Relaxed structures from a DFT study of interstitial In near the interface of amorphous Al2O3 on amorphous InGaZn4O7

They can include metastable forms and reference structures, such as a clean host or a free molecule. Learned potentials proposed many of the starting structures, and made any amorphous part.

A periodic cell (Al52Ga11In12O155Zn44, charge +3), relaxed in r2SCAN:
274
Lattice="11 0 0 0 11 0 0 0 25.5228" pbc="T T T"
Al 3.601 1.335 0.071
O 8.476 7.673 0.17
Zn 0.505 1.313 0.291
Zn 3.356 4.552 0.263
Zn 4.936 8.586 0.345
Al 10.666 4.555 0.358
Ga 6.542 0.549 0.491
Zn 2.067 7.121 0.525
Zn 10.42 7.899 0.525
O 7.209 9.887 0.509
O 5.485 4.465 0.713
In 7.508 5.738 0.834
O 3.113 8.927 0.802
O 5.925 7.277 1.389
O 2.856 5.753 1.579
O 3.952 1.9 1.694
O 10.336 1.552 1.833
Zn 8.573 2.265 1.756
O 6.856 1.374 2.094
O 10.788 4.483 2.146
O 0.755 7.66 2.124
In 7.671 8.5 2.101
O 7.763 3.941 2.211
In 5.66 3.263 2.503
Zn 4.445 6.554 2.47
O 8.484 6.581 2.589
Zn 1.21 5.757 2.7
Zn 2.32 8.987 2.709
O 1.658 10.8 2.758
O 9.481 9.384 2.934
Zn 10.736 10.874 2.859
Ga 3.017 1.02 3.077
Zn 0.298 2.821 3.212
O 4.759 4.945 3.494
O 3.73 7.975 3.646
O 6.88 9.621 3.636
Zn 10.451 7.795 3.67
O 4.352 0.044 3.841
O 2.142 2.514 3.792
In 8.897 4.875 3.756
Zn 6.28 0.622 3.881
O 5.579 2.495 4.444
O 1.857 5.533 4.526
Zn 5.219 8.978 4.498
Ga 8.592 10.037 4.589
O 10.164 3.381 4.742
O 10.252 0.19 4.786
In 3.286 3.933 4.822
O 0.89 8.449 4.905
Zn 5.658 5.796 4.997
O 9.947 6.317 5.033
Zn 2.556 7.368 5.128
O 7.65 0.441 5.374
O 7.522 5.086 5.379
Zn 0.857 10.342 5.508
O 6.303 7.456 5.617
Zn 4.276 0.577 5.724
O 8.934 8.63 5.709
In 0.311 4.838 5.832
Zn 9.414 1.583 5.944
Ga 8.069 6.926 5.971
O 2.424 0.277 6.189
O 4.622 4.623 6.205
O 5.013 9.804 6.24
In 6.45 3.261 6.257
O 1.836 3.609 6.67
In 10.691 7.941 6.709
O 3.267 7.75 6.862
Zn 6.623 10.827 6.942
O 5.394 1.482 7.058
Zn 1.557 1.676 7.094
O 8.208 2.477 7.171
Zn 5.373 8.214 7.325
O 0.748 9.548 7.446
Zn 2.884 9.632 7.408
O 0.58 6.17 7.477
O 10.724 1.497 7.586
O 8.8 7 7.745
Zn 4.698 5.111 8.083
Zn 2.37 6.81 8.249
O 6.261 4.033 8.286
O 6.749 9.595 8.421
Ga 1.991 3.865 8.547
Zn 4.264 1.202 8.605
Zn 9.736 2.882 8.555
O 5.617 6.764 8.562
Zn 0.064 10.881 8.675
Zn 7.035 2.344 8.827
O 2.597 2.152 8.908
Zn 7.299 5.626 8.928
O 3.865 10.322 8.945
Zn 10.254 5.736 9
O 3.112 5.148 9.181
O 8.809 4.485 9.338
In 8.339 8.548 9.259
O 0.403 4.001 9.42
O 9.554 10.165 9.709
O 2.354 7.765 9.856
O 5.726 1.379 9.951
O 8.606 2.047 10.082
Zn 5.699 10.233 10.087
O 10.431 7.181 10.263
O 1.188 10.991 10.271
Zn 5.523 7.288 10.419
O 7.533 7.056 10.457
In 2.86 9.621 10.711
Ga 8.588 0.383 10.839
In 2.175 1.708 10.992
Ga 8.452 3.683 11.111
Ga 1.08 7.284 11.057
Zn 3.477 5.117 11.244
O 6.628 3.914 11.332
O 4.778 8.851 11.267
O 7.244 10.271 11.288
Ga 5.447 2.478 11.386
Zn 0.438 4.394 11.383
Zn 10.82 10.015 11.437
O 3.748 3.197 11.587
O 3.503 0.325 11.827
O 9.637 4.942 11.829
Zn 8.998 6.934 11.757
O 1.709 5.783 12.039
O 4.951 6.136 11.953
O 1.205 8.822 12.06
O 9.772 0.411 12.233
O 0.754 2.662 12.169
O 9.406 8.618 12.681
Zn 6.493 5.311 12.754
O 8.464 2.635 12.855
Zn 4.747 7.833 12.987
Zn 7.765 9.571 13.01
O 5.67 1.601 13.107
Ga 10.2 1.992 13.143
Al 4.156 0.521 13.422
O 8.026 6.202 13.614
Zn 0.025 8.556 13.69
Zn 9.697 5.262 13.781
Zn 4.308 3.283 13.937
O 3.019 7.52 13.866
Al 2.01 6.069 13.982
Ga 7.122 2.421 14.077
Zn 1.616 2.646 14.124
O 6.343 8.261 14.135
O 2.719 4.427 14.205
O 0.237 6.635 14.229
O 3.255 1.652 14.334
O 6.193 4.064 14.306
O 4.242 9.956 14.318
O 0.248 1.224 14.404
O 10.501 3.672 14.361
O 7.208 10.588 14.588
Al 2.87 8.904 14.924
O 1.241 9.578 14.851
Al 7.617 7.29 14.957
Al 5.795 9.706 15.237
Al 0.374 10.965 15.529
O 7.777 1.864 15.731
Al 8.132 0.161 15.936
O 9.08 7.788 15.859
O 9.715 10.4 15.931
Al 5.888 4.725 16.023
O 4.394 5.707 15.957
O 1.866 6.027 16.001
O 4.585 3.251 16.113
Al 10.734 3.709 16.073
Al 2.987 4.422 16.084
Al 0.2 6.68 16.052
O 1.489 3.241 16.224
O 6.969 6.303 16.281
O 5.32 0.105 16.529
O 10.088 5.368 16.521
O 3.212 8.405 16.583
O 6.386 8.864 16.707
Al 9.765 8.956 16.95
Al 4.805 1.743 16.986
O 7.345 4.089 17.013
O 0.901 0.463 17.058
O 0.347 8.155 17.101
O 9.845 2.766 17.204
Al 3.483 6.513 17.307
Al 8.457 5.404 17.367
Al 1.608 1.946 17.451
Al 7.941 2.469 17.499
O 7.732 0.026 17.703
Al 6.449 7.451 17.802
Al 1.946 8.656 17.82
O 3.28 1.5 17.875
O 3.09 4.732 17.871
Al 6.076 10.222 17.956
O 6.109 2.266 18.152
O 5.053 6.508 18.369
O 7.822 6.595 18.607
O 2.458 7.197 18.624
O 9.48 9.429 18.652
O 2.229 10.037 18.85
O 1.079 2.897 18.857
Al 10.2 3.028 19.045
O 9.242 4.564 18.971
O 8.756 1.907 19.112
O 6.005 8.784 19.094
Al 8.913 0.139 19.205
Al 3.325 0.351 19.222
O 5.068 0.069 19.32
Al 2.421 4.13 19.33
Al 5.591 2.972 19.634
O 3.816 3.05 19.994
Al 8.533 5.736 19.995
Al 5.128 5.925 19.993
Al 10.083 8.555 20.034
O 1.163 5.241 20.07
O 0.791 8.443 20.191
O 10.677 0.235 20.277
O 6.293 4.56 20.264
Al 2.054 6.943 20.326
Al 1.211 10.174 20.414
O 9.606 6.978 20.513
O 7.745 10.813 20.541
O 3.563 5.59 20.644
Al 5.028 8.607 20.56
Al 6.074 0.28 20.842
O 2.47 0.441 20.816
O 10.564 3.008 20.924
O 3.317 8.301 20.999
O 5.775 1.998 21.095
O 5.841 7.071 21.184
Al 0.632 4.304 21.43
O 9.456 9.161 21.593
Al 10.755 1.416 21.683
Al 4.044 2.578 21.727
O 5.286 9.923 21.677
O 8.302 5.51 21.837
O 2.297 3.701 22.081
Al 6.637 4.653 22.071
O 1.828 6.612 22.153
Al 9.06 7.417 22.161
Al 8.406 10.475 22.199
O 0.901 10.122 22.415
O 4.855 4.026 22.542
Al 3.283 5.364 22.483
Al 2.321 0.319 22.634
O 9.247 1.095 22.561
O 3.923 1.166 22.817
Al 2.949 8.062 22.767
O 6.814 0.277 22.936
O 7.704 3.383 22.86
O 10.789 4.848 22.917
O 1.085 1.673 22.957
O 7.623 7.844 23.04
Al 5.935 7.211 23.083
O 4.19 6.826 23.2
Al 7.793 1.694 23.341
Al 9.033 4.61 23.288
O 10.425 7.516 23.29
Al 5.033 10.522 23.386
Al 10.625 9.326 23.456
O 3.243 9.816 23.477
O 6.513 5.551 23.689
Al 0.817 6.378 23.683
Al 1.789 3.244 23.83
O 8.951 9.919 23.865
O 2.305 5.065 24.095
O 5.764 8.827 24.138
O 1.903 7.869 24.247
In 5.74 3.593 24.439
Al 7.693 8.874 24.569
O 3.422 2.885 24.756
O 7.195 2.016 24.991
Al 2.076 9.607 25.006
O 4.945 0.294 25.111
O 9.025 4.633 25.081
O 0.596 3.186 25.202
O 0.262 9.55 25.157
O 2.125 0.431 25.296
O 0.285 6.137 25.424

A periodic cell (Al52Ga11In12O155Zn44, charge +3), relaxed in HSE06:
274
Lattice="11 0 0 0 11 0 0 0 25.5228" pbc="T T T"
Zn 0.582 1.341 0.128
Zn 2.372 6.697 0.201
Al 10.552 4.675 0.295
O 8.711 7.732 0.324
Zn 5.152 8.626 0.341
Ga 6.636 0.407 0.512
O 6.992 9.623 0.541
Zn 10.628 7.903 0.658
O 3.288 8.843 0.736
O 5.693 4.155 0.759
In 7.355 5.528 0.975
O 3.832 1.741 1.335
Zn 2.916 3.499 1.339
O 5.91 7.131 1.313
Zn 8.659 2.1 1.499
O 2.919 5.424 1.502
O 10.506 1.484 1.781
O 6.816 1.241 2.121
O 10.756 4.571 2.103
In 7.749 8.346 2.139
O 0.862 7.61 2.21
O 7.941 3.708 2.305
Zn 4.452 6.422 2.407
In 5.894 3.153 2.569
Zn 1.274 5.748 2.648
Zn 2.445 8.874 2.582
O 8.219 6.395 2.687
O 1.729 10.684 2.687
Ga 3.074 0.915 2.828
Zn 10.804 10.823 2.811
O 9.551 9.306 2.944
Zn 0.289 2.829 3.075
O 2.312 2.669 3.302
O 4.903 4.875 3.457
O 3.816 7.867 3.612
O 6.953 9.501 3.632
O 4.367 0.046 3.743
In 8.992 4.782 3.766
Zn 10.598 7.813 3.761
Zn 6.306 0.471 3.854
O 5.464 2.458 4.482
O 1.982 5.474 4.476
Zn 5.314 8.835 4.494
Ga 8.66 9.98 4.576
O 10.328 3.343 4.721
In 3.425 3.874 4.742
O 10.302 0.142 4.762
Zn 5.791 5.731 4.963
O 10.019 6.261 4.994
O 0.982 8.403 5.015
Zn 2.65 7.329 5.121
O 7.684 0.38 5.327
O 7.621 5.002 5.411
Zn 0.896 10.315 5.52
Zn 4.288 0.542 5.641
O 6.398 7.388 5.645
O 9.034 8.572 5.685
In 0.44 4.831 5.778
Zn 9.459 1.538 5.931
Ga 8.174 6.863 5.95
O 2.449 0.285 6.175
O 4.679 4.616 6.173
O 5.054 9.774 6.164
In 6.456 3.213 6.277
O 1.917 3.57 6.638
In 10.758 7.922 6.764
O 3.328 7.742 6.874
Zn 6.628 10.813 6.907
O 5.397 1.44 7.036
Zn 1.587 1.659 7.128
O 8.211 2.404 7.156
Zn 5.421 8.191 7.307
Zn 2.916 9.624 7.399
O 0.642 6.132 7.454
O 0.78 9.548 7.477
O 10.745 1.481 7.587
O 8.887 7.005 7.738
Zn 4.732 5.113 8.046
O 6.276 4.004 8.282
Zn 2.417 6.812 8.262
O 6.762 9.586 8.406
Ga 2.017 3.865 8.525
Zn 4.278 1.2 8.594
Zn 9.737 2.858 8.551
O 5.655 6.748 8.575
Zn 0.069 10.869 8.695
Zn 7.052 2.33 8.844
O 2.612 2.158 8.925
O 3.88 10.321 8.94
Zn 7.305 5.598 8.951
Zn 10.285 5.719 8.991
O 3.147 5.137 9.158
In 8.35 8.541 9.217
O 8.827 4.472 9.336
O 0.435 4 9.41
O 9.547 10.15 9.715
O 2.379 7.778 9.863
O 5.721 1.393 9.959
O 8.614 2.045 10.094
Zn 5.719 10.244 10.09
O 1.205 0.001 10.281
O 10.48 7.153 10.264
O 7.566 7.078 10.441
Zn 5.548 7.298 10.425
In 2.876 9.64 10.705
Ga 8.607 0.382 10.854
In 2.177 1.721 11.002
Ga 8.463 3.684 11.119
Ga 1.114 7.292 11.065
Zn 3.491 5.128 11.248
O 6.643 3.918 11.349
O 4.784 8.864 11.26
O 7.242 10.314 11.313
Ga 5.448 2.492 11.391
Zn 0.445 4.409 11.384
Zn 10.833 10.019 11.442
O 3.753 3.209 11.601
Zn 9.029 6.952 11.738
O 3.494 0.344 11.841
O 9.639 4.949 11.836
O 4.964 6.156 11.958
O 1.724 5.795 12.051
O 1.221 8.83 12.06
O 9.806 0.439 12.224
O 0.771 2.68 12.182
O 9.419 8.637 12.669
Zn 6.499 5.325 12.772
O 8.478 2.649 12.866
Zn 4.738 7.855 12.99
Zn 7.765 9.57 13.017
O 5.664 1.639 13.117
Ga 10.215 2.015 13.149
Al 4.159 0.544 13.428
O 8.021 6.222 13.64
Zn 0.034 8.563 13.694
Zn 9.693 5.288 13.791
O 3.016 7.544 13.889
Zn 4.296 3.309 13.958
Al 2.009 6.096 14.008
Ga 7.122 2.458 14.076
Zn 1.62 2.669 14.168
O 2.711 4.457 14.236
O 6.341 8.268 14.152
O 6.184 4.09 14.332
O 0.242 6.654 14.255
O 4.247 9.971 14.305
O 0.246 1.26 14.423
O 3.269 1.658 14.373
O 10.504 3.71 14.385
O 7.197 10.607 14.585
O 1.236 9.623 14.843
Al 2.861 8.946 14.922
Al 7.61 7.302 14.989
Al 5.795 9.713 15.239
Al 0.362 10.995 15.536
O 7.768 1.89 15.719
O 9.085 7.817 15.848
Al 8.117 0.189 15.925
O 9.701 10.435 15.924
Al 5.878 4.756 16.05
O 4.39 5.745 15.993
O 1.865 6.07 16.029
O 4.535 3.287 16.113
Al 10.718 3.768 16.096
Al 2.98 4.463 16.113
Al 0.189 6.718 16.077
O 1.472 3.281 16.25
O 6.972 6.341 16.338
O 5.278 0.102 16.513
O 10.075 5.42 16.58
O 3.192 8.488 16.589
O 6.423 8.917 16.711
Al 4.713 1.728 16.904
Al 9.744 8.993 16.934
O 7.315 4.115 17.035
O 0.877 0.486 17.069
O 0.333 8.22 17.087
O 9.812 2.829 17.208
Al 3.455 6.58 17.313
Al 1.561 1.98 17.473
Al 7.899 2.482 17.491
Al 8.43 5.422 17.453
O 7.734 0.079 17.691
Al 6.447 7.525 17.828
Al 1.919 8.761 17.81
O 3.234 1.505 17.883
O 3.097 4.767 17.901
Al 6.074 10.313 17.954
O 6.031 2.236 18.052
O 5 6.666 18.384
O 2.374 7.267 18.585
O 9.437 9.401 18.647
O 7.769 6.624 18.703
O 1.024 2.958 18.857
O 2.159 10.091 18.933
Al 10.138 3.09 19.041
O 9.144 4.599 19.013
O 8.738 1.931 19.089
O 6.019 8.907 19.078
Al 8.919 0.163 19.209
Al 3.26 0.42 19.318
Al 2.35 4.201 19.336
O 5.033 0.212 19.381
Al 5.346 2.899 19.472
O 3.647 2.944 20.027
O 6.065 4.449 20.034
Al 5.129 5.951 19.958
Al 9.95 8.387 19.983
O 1.102 5.322 20.064
Al 8.322 5.64 20.132
O 0.667 8.449 20.238
O 10.625 0.289 20.336
Al 2.01 7.027 20.278
O 3.517 5.621 20.512
Al 5.059 8.656 20.522
Al 1.121 10.199 20.496
O 7.736 10.934 20.522
O 9.508 6.797 20.72
Al 6.096 0.389 20.873
O 2.418 0.462 20.934
O 10.491 3.102 20.904
O 3.348 8.348 20.925
O 5.87 2.163 21.057
O 5.899 7.13 21.118
Al 0.543 4.391 21.419
O 9.214 9.122 21.424
O 5.333 9.982 21.633
Al 10.687 1.535 21.691
Al 3.715 2.719 21.809
Al 6.439 3.768 21.751
O 7.815 5.014 21.769
O 2.25 3.805 22.046
O 1.881 6.723 22.092
Al 8.426 10.548 22.151
Al 3.256 5.46 22.298
Al 9.21 7.576 22.262
O 4.736 4.111 22.465
O 0.878 10.162 22.511
O 9.238 1.117 22.599
Al 3.037 8.114 22.7
Al 2.216 0.417 22.792
O 6.855 0.306 22.929
O 3.768 1.379 22.984
O 0.968 1.818 22.957
Al 6.035 7.101 22.991
O 0.182 4.835 23.067
O 4.268 6.838 23.072
O 7.265 3.223 23.279
O 7.862 7.284 23.262
O 10.593 7.668 23.273
O 3.411 9.778 23.443
Al 5.239 10.336 23.38
Al 7.875 1.633 23.602
Al 7.912 4.906 23.61
Al 0.868 6.455 23.615
Al 10.727 9.403 23.654
Al 1.541 3.562 23.812
O 8.948 9.761 23.78
O 6.001 8.718 23.955
O 2.564 5.247 24.06
O 6.351 5.65 24.111
O 2.011 7.887 24.212
In 4.608 4.583 24.611
Al 7.811 8.671 24.634
O 3.123 3.031 24.823
O 2.17 0.4 24.925
O 5.122 0.299 24.96
Al 3.691 1.363 25.036
Al 2.23 9.54 24.993
O 8.875 4.79 25.111
O 8.023 1.395 25.303
O 0.528 3.285 25.289
O 0.398 9.572 25.28
O 0.383 6.173 25.38

A periodic cell (Al52Ga11In12O155Zn44, charge +2, net moment 1 μB), relaxed in HSE06:
274
Lattice="11 0 0 0 11 0 0 0 25.5228" pbc="T T T"
O 5.504 3.961 0.062
O 8.381 7.673 0.104
Zn 10.295 7.807 0.099
Al 10.649 4.66 0.276
Ga 6.598 0.5 0.38
Zn 5.107 8.633 0.368
In 7.312 5.759 0.47
Zn 2.145 7.115 0.486
O 7.006 9.752 0.552
O 3.253 8.946 0.745
O 3.003 5.65 1.373
O 6.006 7.19 1.436
O 10.609 1.438 1.532
In 8.633 2.367 1.49
O 3.851 1.831 1.563
Zn 10.963 10.482 1.698
O 6.695 1.421 1.968
O 7.598 4.254 1.982
O 10.864 4.487 2.038
In 7.785 8.42 2.074
In 5.516 3.179 2.194
O 1.165 7.62 2.202
Zn 4.457 6.48 2.415
Zn 1.399 5.675 2.594
O 9.054 6.855 2.682
Zn 2.682 8.983 2.673
O 9.593 9.574 2.753
O 1.61 10.651 2.857
Ga 3 0.975 2.964
Zn 0.337 2.715 2.959
O 4.788 4.798 3.276
Zn 10.616 7.896 3.36
In 8.973 5.001 3.546
Zn 6.047 0.438 3.6
O 6.981 9.52 3.6
O 2.081 2.393 3.733
O 3.899 7.832 3.722
O 4.197 10.777 3.676
O 5.067 2.341 4.234
Ga 8.71 10.215 4.352
Zn 8.704 2.339 4.537
O 10.275 3.481 4.514
O 1.908 5.432 4.5
O 7.679 0.782 4.628
In 3.36 3.772 4.631
Zn 5.551 8.549 4.563
Zn 5.991 5.239 4.752
Zn 0.92 10.414 4.774
O 7.531 3.947 4.884
O 0.841 8.387 4.889
O 10.203 0.261 5.043
O 6.631 6.951 5.137
Zn 2.581 7.302 5.083
O 9.708 6.171 5.298
Zn 4.135 0.07 5.614
O 8.939 8.898 5.706
In 0.343 4.824 5.801
Ga 8.205 7.206 5.913
O 2.238 0.061 6.103
In 6.151 2.807 6.123
O 4.661 4.486 6.055
O 5.392 9.617 6.159
In 10.713 7.976 6.616
Zn 9.439 0.838 6.667
O 1.734 3.502 6.712
O 5.003 1.262 6.914
O 3.18 7.785 6.871
Zn 1.539 1.568 7.01
Zn 6.55 10.864 7.139
O 7.74 1.425 7.253
O 0.576 6.177 7.445
Zn 2.429 9.544 7.433
O 8.733 7.138 7.735
Zn 5.036 8.494 7.74
O 0.557 9.345 7.811
O 10.774 1.475 7.891
Zn 4.855 5.101 7.882
O 6.466 3.959 7.987
Zn 2.367 6.733 8.262
Ga 2.103 3.761 8.541
O 5.662 6.767 8.499
Zn 4.192 1 8.637
Zn 7.42 5.654 8.739
O 6.628 9.635 8.678
O 3.773 10.069 8.769
O 2.556 2.017 8.931
Zn 7.114 2.38 8.876
Zn 0.086 10.8 8.913
Zn 10.081 2.901 8.965
O 3.263 5.066 9.034
Zn 10.364 5.773 9.016
In 8.316 8.589 9.235
O 8.909 4.482 9.28
O 0.586 4.067 9.541
O 9.459 10.191 9.841
O 5.696 1.414 9.908
O 2.468 7.609 9.939
O 8.655 2.107 10.16
O 10.51 7.145 10.342
O 7.601 7.061 10.423
Zn 5.603 7.222 10.407
Zn 5.774 10.332 10.376
O 1.26 10.942 10.423
In 2.906 9.544 10.686
Ga 8.621 0.461 10.987
In 2.225 1.693 11.081
Ga 1.146 7.253 11.133
Ga 8.455 3.736 11.171
Zn 3.511 5.145 11.19
O 4.833 8.818 11.237
O 6.633 3.93 11.304
Ga 5.432 2.499 11.376
O 3.738 3.216 11.471
Zn 0.494 4.422 11.524
Zn 10.826 9.975 11.565
O 7.214 10.555 11.595
O 3.685 0.297 11.707
Zn 9.028 6.979 11.763
O 9.655 4.955 11.865
O 4.981 6.148 11.959
O 1.782 5.778 12.122
O 1.276 8.801 12.097
O 0.769 2.655 12.208
O 9.88 0.476 12.286
O 9.476 8.675 12.695
Zn 6.494 5.307 12.798
O 8.474 2.664 12.902
Zn 4.778 7.853 13
O 5.672 1.68 13.117
Zn 7.835 9.594 13.137
Ga 10.219 2.053 13.221
Al 4.207 0.536 13.359
O 8.025 6.268 13.614
Zn 9.696 5.346 13.841
Zn 0.082 8.568 13.768
O 3.061 7.56 13.914
O 3.196 1.659 14.129
Ga 7.135 2.439 14.135
Zn 4.326 3.261 14.077
Al 2.078 6.09 14.081
O 6.379 8.353 14.114
Zn 1.603 2.704 14.208
O 6.204 4.085 14.348
O 2.745 4.433 14.28
O 0.282 6.669 14.287
O 4.27 10.014 14.309
O 10.525 3.765 14.409
O 0.204 1.325 14.535
O 7.226 10.679 14.647
Al 2.893 8.974 14.94
O 1.274 9.685 14.857
Al 7.585 7.336 14.99
Al 5.808 9.79 15.261
Al 0.383 0.03 15.611
O 7.819 1.918 15.782
O 9.048 7.851 15.854
Al 8.15 0.213 16.008
O 4.371 5.686 16.023
O 1.896 6.051 16.045
O 9.728 10.441 15.977
O 4.575 3.224 16.144
Al 10.76 3.782 16.128
Al 5.917 4.794 16.061
Al 0.25 6.714 16.114
Al 3.002 4.421 16.182
O 6.841 6.387 16.241
O 1.497 3.278 16.293
O 5.319 0.179 16.556
O 10.126 5.44 16.602
O 3.216 8.484 16.584
O 6.382 8.921 16.694
O 7.399 4.178 16.989
Al 9.741 8.981 16.978
O 0.901 0.554 17.125
Al 4.831 1.789 17.129
O 0.351 8.228 17.071
O 9.845 2.893 17.265
Al 3.486 6.509 17.384
Al 7.956 2.561 17.538
Al 8.541 5.409 17.532
Al 1.6 2.028 17.577
O 7.734 0.043 17.74
Al 6.415 7.488 17.79
Al 1.952 8.717 17.807
O 3.274 1.563 17.96
O 3.088 4.737 17.957
Al 6.079 10.265 17.958
O 6.161 2.358 18.208
O 5.005 6.606 18.414
O 7.776 6.638 18.573
O 2.409 7.248 18.598
O 9.49 9.464 18.675
O 2.224 10.074 18.859
O 1.072 2.975 18.966
O 8.774 1.927 19.108
Al 10.171 3.112 19.106
O 9.155 4.618 19.096
O 5.988 8.857 19.062
Al 8.937 0.166 19.235
O 5.08 0.157 19.305
Al 3.322 0.381 19.274
Al 2.495 4.225 19.512
Al 5.733 3.119 19.717
O 6.429 4.716 20.043
O 1.105 5.372 20.021
Al 5.167 5.952 20.035
O 3.935 3.11 20.103
Al 8.165 5.675 20.137
Al 10.009 8.548 20.07
O 0.729 8.469 20.178
O 10.684 0.287 20.281
Al 2.003 7.02 20.296
Al 1.186 10.192 20.418
O 9.347 7.036 20.475
Al 5.02 8.668 20.523
O 3.544 5.605 20.597
O 7.767 10.815 20.562
Al 6.109 0.345 20.802
O 2.444 0.44 20.832
O 3.303 8.367 20.94
O 10.467 3.091 20.956
O 5.904 2.061 21.14
O 5.832 7.182 21.137
Al 0.5 4.457 21.36
O 5.309 10.004 21.626
Al 10.721 1.485 21.651
O 9.55 9.223 21.674
Al 4.256 2.61 21.81
O 2.11 3.84 21.957
O 8.33 5.605 22.006
O 1.802 6.719 22.103
Al 9.016 7.331 22.187
Al 8.388 10.486 22.235
Al 3.254 5.38 22.433
O 9.233 1.126 22.528
O 0.937 10.121 22.46
Al 2.326 0.353 22.639
O 4.652 4.087 22.742
Al 2.961 8.099 22.709
O 3.936 1.181 22.8
O 1.029 1.68 22.933
O 10.745 4.948 22.896
O 7.602 8.019 22.928
O 6.845 0.307 23.018
Al 5.941 7.262 22.99
O 4.185 6.855 23.104
O 7.536 3.405 23.331
Al 8.943 4.618 23.287
Al 10.582 9.368 23.35
Al 5.052 10.551 23.338
O 10.395 7.558 23.361
O 3.288 9.822 23.423
Al 7.877 1.691 23.485
Al 0.842 6.403 23.63
Al 1.631 3.386 23.674
Al 5.995 4.225 23.869
O 8.965 9.951 23.937
O 2.255 5.156 24.008
O 6.478 5.891 24.054
O 5.741 8.866 24.073
O 1.909 7.917 24.218
Al 7.623 8.911 24.509
O 2.953 2.82 24.712
O 0.333 3.311 24.936
O 5.014 0.414 25.005
Al 2.151 9.574 24.957
O 9.025 4.785 25.074
O 2.154 0.354 25.184
O 7.988 1.519 25.221
Zn 0.588 1.475 25.327
O 0.274 9.543 25.31
Al 3.587 1.383 25.396
O 0.34 6.208 25.407
Zn 3.531 4.491 25.473
